DFT results

DFT-r2SCAN predicts that Ag1 Ga2 In2 [Ibam] has a permittivity at 633 nm (ε1) of -29 and a permittivity at 633 nm (ε2) of 24. DFT-r2SCAN gives Au1 Cu4 [I4/m] a permittivity at 633 nm (ε1) of -10 and a permittivity at 633 nm (ε2) of 9.2.